First-principles data

Na$_2$CuAsO$_4$ in No. 1 / MACE-MPA-0 (machine-learned potential) (remark: doubtful) / bulk modulus 64 GPa
C8H18N2Se4 in C2/m / optB88-vdW / hole mass (harmonic mean over directions) 2.636 m_e
SrAg2Te2 in P-3m1 / MACE-MPA-0 (machine-learned potential) (remark: doubtful: the cell is unstable against strain in DFT) / elastic constant C11 50.01 GPa / elastic constant C12 32.86 GPa / elastic constant C13 23.76 GPa / elastic constant C33 55.67 GPa / elastic constant C44 -16.88 GPa
Mg8Pt4Pd2ZnAu in P2/m / LDA / density of states within about 0.4 eV of the Fermi level 0.345 states/eV per atom
BaAl2TiO6 in R3, R3 order with 67% unlike pairs / MACE-MPA-0 (machine-learned potential) / transverse speed of sound in a polycrystal 3.221 km/s / elastic Debye temperature 446.2 K
YRu$_2$Cd$_3$ in No. 191 / rev-vdW-DF2 (remark: doubtful: it includes the strain energy of another functional's geometry) / energy of formation 0.16 eV per atom
PF4 in P1 / rev-vdW-DF2 / volume 15.0 Å³ per atom
La$_4$InGaN$_2$ in No. 187 / MACE-MPA-0 (machine-learned potential) / elastic constant C44 23.99 GPa / Poisson's ratio (Hill average) 0.325 / longitudinal speed of sound in a polycrystal 3.464 km/s / transverse speed of sound in a polycrystal 1.763 km/s / elastic Debye temperature 202.3 K